## Al(C2H5)F2 adspecies on the Al termination of Ni2Al3(10-11)
detailed balance with unit sticking on optB88-vdW//rev-vdW-DF2 results
remark: the same calculation in rev-vdW-DF2 missed its lab check on binding energies
log10 of the desorption rate constant in s⁻¹ (200 °C): -7.9
log10 of the desorption rate constant in s⁻¹ (300 °C): -3.5
log10 of the desorption rate constant in s⁻¹ (400 °C): -0.4

## CuI adsorbed on η2-CuAl(001) terminated by Al and Cu (axes b < c < a)
detailed balance with unit sticking on r²SCAN+rVV10//rev-vdW-DF2 results
remark: the same calculation in rev-vdW-DF2 missed its lab check on binding energies
log10 of the desorption rate constant in s⁻¹ (200 °C): -22.0
log10 of the desorption rate constant in s⁻¹ (300 °C): -15.4
log10 of the desorption rate constant in s⁻¹ (400 °C): -10.8